Calculated properties

ωB97M-V//PBE0-D3(BJ) run on the gas-phase reaction Sn(hmds)2 + NH3 → Sn(NH2)(hmds) + SiMe3(NHSiMe3), hmds: bis(trimethylsilyl)amido (remark: not checked against measurements; the barrier from the reactants' complex may be much higher) finished: enthalpy of activation, ΔH‡, at T = 298 K for a single step, with separated reactants as the zero of enthalpy = 8.8 kJ/mol, Gibbs free energy of activation at 298 K and 1 bar (one step, relative to separated reactants) = 57 kJ/mol, Gibbs free energy of activation at 500 K and 1 bar (one step, relative to separated reactants) = 90 kJ/mol, Gibbs free energy of activation at 700 K and 1 bar (one step, relative to separated reactants) = 123 kJ/mol
ωB97M-V//ωB97X-D3(BJ) run on the gas-phase dissociation GeMe3(OH)⁺ → GeMe2(OH) + CH3⁺ (remark: not checked against measurements) finished: dissociation energy D_0 = 3.98 eV
rev-vdW-DF2 run on CHCHCC on Co/Si-terminated CoSi2(110) finished: q_Bader(ads) = -2.38 e, work function change upon adsorption at one adsorbate per 1.21 nm² = -0.22 eV, largest harmonic frequency of the adsorbed species = 3033 cm-1
RPBE//rev-vdW-DF2 run on the reaction SiI3* → SiI2* + I* on Si-terminated TaSi2(10-12) (remark: not checked against measurements; the surface itself rearranges) finished: reaction energy E_rxn, non-interacting separate adsorbates = -0.24 eV